r2SCAN+rVV10 run on MgPb₃Se₄ [R-3m] finished: ΔEf = -0.83 eV per atom